Computed values

## alpha-Al$_2$O$_3$ (R-3c), substitutional Zn on the Al site complexed with substitutional Zr on the Al site, charge +1, spin 1/2, about C1 symmetry, nucleus: Al with 6 O at 1.82 to 2.00 Å, 1.86 Å from the atom with the most spin
DD-PBE0 on HSE06 geometries results
quadrupole coupling eQVzz/h of ²⁷Al: -2.85 MHz
net spin on the atom (in its Voronoi cell): -0.009 electrons

## wurtzite AlN (P63mc), W on Al's site, charge +1, spin 1, about C3v symmetry, nucleus: Al with 4 N at 1.89 to 1.91 Å, 3.26 Å from the atom with the most spin, mean of 3 alike
DFT-HSE06 results
remark: the sign means little, as η is near 1
quadrupole coupling eQVzz/h of ²⁷Al: -1.64 MHz
field-gradient asymmetry η: 0.91